{"compound": "Rh2MgSi", "space_group": "#63", "system": "neutral vacancy on the Rh sublattice (V_Rh), 24-atom cell, μ_i = μ_i(pure element)", "method": "r²SCAN", "formation enthalpy [eV]": 1.9}
{"compound": "Cu2V", "space_group": "#191", "system": "(10-10) facet, film thickness 10.7 Å", "method": "optB86b-vdW", "remark": "doubtful: it includes the strain energy of another functional's geometry", "γ_surf [J/m²]": 2.6}
{"compound": "NiBa2F6", "system": "film, in (0001) orientation,, ~9 Å thick, indexed on the ordered crystal's axes, outermost Ba replaced by Ca", "method": "HSE", "calculated energy band gap [eV]": 6.4}
{"compound": "Pb8CuMg15", "space_group": "#216", "method": "WC", "N(E) within ~0.4 eV of E_F [states/eV per atom]": 0.169}